First-principles data

PBEsol predicts that Ti$_{3}$MoN$_{4}$ (Cmmm) has a unit-cell parameter a of 5.978 Å, a cell length b of 8.447 Å, a unit-cell parameter c of 2.982 Å, a volumetric mass density of 6.518 g/cm^3 and a ⟨d$_{NN}$⟩ of 2.092 Å.